Formula; Symmetry; Case; Theory; Remark; Result
orthorhombic SnNiSc(100) surface; #62; t_film = 6.6 Å; LDA; doubtful: it includes the strain energy of another functional's geometry; surface energy σ 1.87 J/m2
orthorhombic Al₂V₂B; #38; -; PBEsol; doubtful: the cell and its end members may not have kept one structure; alloy formation enthalpy from the Cmcm parent compounds V₂B₃ and V₂Al₃ 266.5 meV per atom
tetragonal Mo₄Sc₃(100) surface; #139; t_film = 4.8 Å; HISS; doubtful: it includes the strain energy of another functional's geometry; surface energy σ 2.29 J/m2
hexagonal RhAuO₂; #194; -; r²SCAN; -; volume per atom 12.7 Å3/atom
monoclinic ordered ZrTa₀.₅Nb₁.₅N₃; #6; point defect C(N) (next to 3 Nb and 3 Zr), 1 of 12 replaced; r²SCAN; -; density of states within about 0.4 eV of the Fermi energy 0.332 states/eV per atom
tetragonal Hf₃Te(110) surface; #82; t_film = 7.9 Å; r²SCAN+SOC; doubtful: it includes the strain energy of another functional's geometry; surface energy σ 1.14 J/m2
cubic Al₁₂Si(001) surface; #204; t_film = 3.8 Å; PET-OMat-S (machine-learned potential); -; surface energy σ 0.87 J/m2
monoclinic ThLi₂Rb₂O₄; #12; point defect Ta(Th), with 25% tantalum; r²SCAN; -; "unit cell dimension a 12.54 Å; b-axis lattice constant 3.596 Å; lattice parameter c 6.725 Å; mean dopant-site bond length (CN = 6) 2.028 Å; ΔV/V (per-atom volumes) -2.522 %"